{"formula": "amorphous InGaZnO4", "case": "Ga atom (bonded to 4 O; 3.00 Å from the defect) at interstitial H (charge +1; as a hydroxyl; nearest metals Ga at 2.4 Å, Zn at 2.5 Å, Zn at 2.7 Å, Zn at 2.8 Å and Ga at 3.0 Å)", "xc": "HSE06 on r2SCAN geometries", "remark": "such values missed their lab check; a learned potential made the glass", "C_Q(⁷¹Ga) [MHz]": 23.3}